Simulation summary

When NbW$_2$MoSe$_8$ in No. 25 (-1.2% uniaxial strain along [001]) is calculated with PBE+D3(BJ), the strain energy is 1.653 meV/atom and the uniaxial stress σ (positive in tension) is -2.161 GPa.
We ran r²SCAN on niobia (Nb$_2$O$_5$) in No. 55 (+1% uniaxial strain along [010]) and found that its strain energy is 0.060 meV/atom and its uniaxial stress σ (positive in tension) is 0.156 GPa.